Calculated properties

| Formula | System | Theory | Result |
|---|---|---|---|
| the second intermediate in the aqueous cleavage of the Si-O bond of Si(CH3)(OH)2-OSiH3 (a cluster model of a low-k organosilicate) by HF | 3 further explicit waters, etchant at 1 mol/L, associative path; at this point: adduct | B3LYP-D4/C-PCM | Si–O_LG distance (LG: leaving group) 2.002 Å; silicon–fluorine distance in the new bond 1.704 Å; new bond–leaving group bond angle 174 ° |
| second transition state in the aqueous cleavage of the Si-O bond of SiF3-OB(OH)3⁻ (a cluster model of borosilicate glass) by H3PO4 | 3 further explicit waters, etchant at 1 mol/L, associative path; at this point: H transfer | B3LYP-D4/C-PCM | Si–O_LG distance (LG: leaving group) 1.741 Å; magnitude of the imaginary vibrational frequency 239 cm-1 |
| second transition state in the aqueous cleavage of the Si-O bond of Si(CH3)2(OH)-OSiH3 (a cluster model of a low-k organosilicate) by water (helped by H3PO4) | 3 further explicit waters, etchant at 1 mol/L, associative path; at this point: Si-O breaks and H transfer | B3LYP-D4/C-PCM | Si–O_LG distance (LG: leaving group) 2.237 Å; magnitude of the imaginary vibrational frequency 61 cm-1 |
| first transition state in the aqueous cleavage of the Si-O bond of Si(C3H7)(OH)2-OSiH3 (a cluster model of a low-k film or a silane's monolayer) by HF with H3O⁺ | 3 further explicit waters, etchant at 1 mol/L, its parts already together, associative path; at this point: Si-F forms and 3 H transfers | B3LYP-D4/C-PCM | Si–O_LG distance (LG: leaving group) 1.620 Å; magnitude of the imaginary vibrational frequency 250 cm-1; interatomic distance r(Si-F) for the developing bond 2.287 Å; angle between the incoming and leaving groups at the reaction center 84 ° |
| second transition state in the aqueous cleavage of the Si-O bond of Si(OH)-O at a corner of the cube Si8O12, whose other corners bear H (a cluster model of SiO2) by water | 3 further explicit waters, in pure water, associative path; at this point: Si-O breaks and 4 H transfers | B3LYP-D4/C-PCM | Si–O_LG distance (LG: leaving group) 2.016 Å; magnitude of the imaginary vibrational frequency 315 cm-1 |
| the first transition state in the aqueous cleavage of the Si-O bond of Si(OSiH3)(OH)2-OSiH3 (a cluster model of SiO2) by acid hydrolysis with H3O⁺ | 3 further explicit waters, etchant at 1 mol/L, associative path; at this point: Si-O forms | B3LYP-D4/C-PCM | Si–O_LG distance (LG: leaving group) 1.665 Å; magnitude of the imaginary vibrational frequency 114 cm-1; interatomic distance r(Si-O) for the developing bond 2.265 Å; angle between the incoming and leaving groups at the reaction center 178 ° |
| first intermediate in the aqueous cleavage of the Si-O bond of Si(OH)3-OSi(OH)3 (a cluster model of SiO2) by HF with H3PO4 | 3 further explicit waters, etchant at 1 mol/L, its parts already together, associative path; at this point: adduct | B3LYP-D4/C-PCM | Si–O_LG distance (LG: leaving group) 1.662 Å; silicon–fluorine distance in the new bond 1.754 Å; new bond–leaving group bond angle 91 ° |
| the second transition state in the aqueous cleavage of the Si-O bond of Si(OH)2F-OSi(OH)3 (a cluster model of SiO2) by HF2⁻ with NH4⁺ | 3 further explicit waters, etchant at 1 mol/L, its parts already together, associative path; at this point: 2 H transfers | B3LYP-D4/C-PCM | Si–O_LG distance (LG: leaving group) 1.877 Å; magnitude of the imaginary vibrational frequency 586 cm-1 |
| first intermediate along the pathway for aqueous Si–O cleavage by H2SO4 in SiO2 modeled as the Si(OH)3-OSi(OH)3 cluster | 3 further explicit waters, etchant at 1 mol/L, its parts already together, associative path; at this point: adduct | B3LYP-D4/C-PCM | Si–O_LG distance (LG: leaving group) 1.652 Å |
| the transition state of the gas-phase ligand exchange Si(OCH3)4 + Si2H6 → SiH(OCH3)3 + CH3OSiH2SiH3 | singlet path | ωB97X-D3(BJ) | Si···O separation in the nascent bond 1.88 Å; Mayer bond order of the forming Si-O bond 0.58 |
| the intermediate in the aqueous cleavage of the Si-O bond of Si(CH2SiH3)(OH)2-OSiH3 (a cluster model of a low-k film or a silane's monolayer) by water | 3 further explicit waters, in pure water, associative path; at this point: adduct | B3LYP-D4/C-PCM | Si–O_LG distance (LG: leaving group) 1.772 Å |
| second intermediate in the aqueous cleavage of the Si-O bond of Si(OH)F2-OSiH3 (a cluster model of SiO2) by water (helped by acetic acid) | 3 further explicit waters, etchant at 1 mol/L, associative path; at this point: adduct | B3LYP-D4/C-PCM | Si–O_LG distance (LG: leaving group) 1.687 Å |
| second transition state in the aqueous cleavage of the Si-O bond of Si(CH3)2(CH2OC(O)(C(CH3)(=CH2)))-OCH2CH3 by acid hydrolysis with H3O⁺ | 3 further explicit waters, etchant at 1 mol/L, associative path; at this point: Si-O breaks and H transfer | B3LYP-D4/C-PCM | Si–O_LG distance (LG: leaving group) 2.659 Å; magnitude of the imaginary vibrational frequency 440 cm-1 |
| the transition state of the gas-phase reaction Si(OCH3)3(CH2CH2CH3) + HOSiH2OSiH2OH → Si(OCH3)2(CH2CH2CH3)(OSiH2OSiH2OH) + CH3OH | singlet path; path: proton relay through the neighboring OH; second reactant: a molecular model of a pair of neighbouring silanols; surface modeled: silica | ωB97X-D3(BJ) | Si···O separation in the nascent bond 1.87 Å; Mayer bond order of the forming Si-O bond 0.69; H-O distance (shorter forming bond) 1.11 Å; H-O Mayer bond order (shorter forming bond) 0.62; H-O distance (longer forming bond) 1.23 Å; H-O Mayer bond order (longer forming bond) 0.48 |
| second intermediate in the aqueous cleavage of the Si-O bond of Si(OH)F2-OSi(OH)3 (a cluster model of SiO2) by HF2⁻ with NH4⁺ | 3 further explicit waters, etchant at 1 mol/L, its parts already together, associative path; at this point: adduct | B3LYP-D4/C-PCM | Si–O_LG distance (LG: leaving group) 1.720 Å |
| second transition state in the aqueous cleavage of the Si-O bond of Si(OSiH3)3-OH (a cluster model of SiO2) by NH2OH (by its O) | 3 further explicit waters, etchant at 1 mol/L, associative path; at this point: H transfer | B3LYP-D4/C-PCM | Si–O_LG distance (LG: leaving group) 1.809 Å; magnitude of the imaginary vibrational frequency 964 cm-1 |
| intermediate in the aqueous cleavage of the Si-O bond of Si(OH)2-O in the ring Si(OH)2O(SiH2O)3 (a cluster model of SiO2) by OH⁻ | 3 further explicit waters, etchant at 1 mol/L, associative path; at this point: adduct | B3LYP-D4/C-PCM | Si–O_LG distance (LG: leaving group) 1.692 Å |
| first intermediate along the pathway for aqueous Si–O cleavage by HF in SiO2 modeled as the Si(OSiH3)F2-OSiH3 cluster | 3 further explicit waters, etchant at 1 mol/L, associative path; at this point: adduct | B3LYP-D4/C-PCM | Si–O_LG distance (LG: leaving group) 1.671 Å |
| the second intermediate in the aqueous cleavage of the Si-O bond of Si(OSiH3)F2-OSiH3 (a cluster model of SiO2) by two HF | 3 further explicit waters, etchant at 1 mol/L, its parts already together, associative path; at this point: adduct | B3LYP-D4/C-PCM | Si–O_LG distance (LG: leaving group) 1.853 Å |
| intermediate in the aqueous cleavage of the Si-O bond of Si(OH)3-OCH3 (a cluster model of deposited SiO2) by acid hydrolysis with H3O⁺ | 3 further explicit waters, etchant at 1 mol/L, associative path; at this point: adduct | B3LYP-D4/C-PCM | Si–O_LG distance (LG: leaving group) 1.933 Å |
| gaseous Si(OH)4 | name: tetrahydroxysilane | ωB97X-D3(BJ) | Si–O interatomic distance (central atom to ligand) 1.636 Å; minimum O-Si-O angle 106 °; largest angle subtended at Si by two O atoms 116 ° |
| third intermediate in the aqueous cleavage of the Si-O bond of Si(OH)3-OGe(OH)3 (a cluster model of SiGe's oxide) by water | 3 further explicit waters, in pure water, associative path; at this point: adduct | B3LYP-D4/C-PCM | Si–O_LG distance (LG: leaving group) 1.928 Å |
| the first transition state in the aqueous cleavage of the Si-O bond of Si(OH)3-OSi(OH)3 (a cluster model of SiO2) by water (helped by F⁻) | 3 further explicit waters, etchant at 1 mol/L, associative path; at this point: Si-O forms and H transfer | B3LYP-D4/C-PCM | Si–O_LG distance (LG: leaving group) 1.667 Å; magnitude of the imaginary vibrational frequency 429 cm-1; interatomic distance r(Si-O) for the developing bond 1.845 Å; angle between the incoming and leaving groups at the reaction center 86 ° |
| transition state 1 of the SiF3-OSiH3 + H2F3⁻ reaction in water (Si–O scission, cluster model of SiO2) | 3 further explicit waters, etchant at 1 mol/L, associative path; at this point: Si-F forms | B3LYP-D4/C-PCM | Si–O_LG distance (LG: leaving group) 1.593 Å; magnitude of the imaginary vibrational frequency 47 cm-1; interatomic distance r(Si-F) for the developing bond 2.355 Å; angle between the incoming and leaving groups at the reaction center 82 ° |